Calculated properties

bond scission of adsorbed Mo(C2H5)F2 that gives Mo(C2H5)F* and F* on molybdenum (110)
functional: rev-vdW-DF2
remark: this method missed its lab check; the saddle has no imaginary mode on a rigid slab
activation energy from the adsorbed reactant: 0.45 eV

Pca2₁ ZrO2 with Gd on 6.25% and Nb on 6.25% of the cation sites, fully relaxed at zero stress, one Zr28Gd2Nb2O64 special quasirandom structure, uniform switching path that exchanges the polar and spacer layers
functional: PBEsol
remark: the same calculation in r2SCAN+rVV10 missed its lab check; real films switch at far lower fields
Ec,int from the path's maximum slope, forward direction: 8.5 MV/cm
intrinsic coercive field from the maximum slope of the switching path, backward: 9.2 MV/cm

F–H bond cleavage in adsorbed HF, leaving F* and H*, on NbSi2(10-12) with Si termination
functional: rev-vdW-DF2
remark: this method missed its lab check
activation energy from the adsorbed reactant: 0.15 eV
apparent activation barrier, referenced to the gas-phase reactant: -0.06 eV

aqueous oxidation of the Si-H bond of Si(OSiH3)3-H (a cluster model of silicon's native oxide) by H2O2 with H3O⁺, 1 mol dm⁻³ preassociated etchant, 3 further water molecules treated explicitly, oxidation in more than one elementary step
functional: ωB97M-V/SMD//B3LYP-D4
remark: this method missed its lab check
electronic complexation energy (reactant complex minus separated reactants): -31.1 kJ mol⁻¹
electronic energy of the first transition structure (Si–O formation accompanied by 2 H transfers) measured from the reactants at infinite separation: 27.2 kJ mol⁻¹
adduct-intermediate electronic energy measured from the reactants at infinite separation: 13.5 kJ mol⁻¹
electronic energy of the second transition state relative to the separated reactants (H-O forms, Si-H breaks, O-O breaks and 2 H transfers): 73.7 kJ/mol
ΔE_elec of the product complex vs. separated reactants: -501.2 kJ mol⁻¹

unimolecular decomposition of the free SiCl2(OH)2 cation to Cl + SiCl(OH)2⁺
functional: ωB97M-V//ωB97X-D3(BJ)
remark: not checked against measurements
dissociation energy at 0 K: 1.03 eV

transition state of the gas-phase reaction Hf(CH3)2Cp2 + cyclo[OSiH2OSiH2OSiH2OSiH2] → Hf(OSiH2OSiH2OSiH2OSiH2CH3)(CH3)Cp2, singlet path; second reactant: a molecular model of a siloxane ring of four Si; surface modeled: silica
functional: ωB97X-D3(BJ)
bond-forming Si···C distance: 2.31 Å
Mayer's bond order for the nascent silicon-carbon bond: 0.49

non-crystalline In–Ga–Zn oxide with [In]:[Ga]:[Zn] = 3:1:2, In atom (bonded to 6 O; 3.68 Å from the defect) at an O vacancy (charge +2; the missing O was bonded to 1 In, 2 Ga and 1 Zn; nearest metals Zn at 2.0 Å, In at 2.1 Å, Ga at 2.2 Å, Ga at 2.3 Å and In at 3.7 Å)
functional: HSE06 on r2SCAN geometries
remark: such values missed their lab check, which had only other elements; a learned potential made the glass; includes a lasting rearrangement of the glass
nuclear quadrupole interaction constant C_Q(¹¹⁵In): 205 MHz

atomic H adsorbed on Si(111), with one H on each top Si atom, coverage 0.87 per nm², reacted: H2 (with H from the surface, unbound)
functional: r2SCAN+rVV10
remark: not checked against measurements; other products may be lower
reactive adsorption energy from the gas (negative if exothermic): -1.20 eV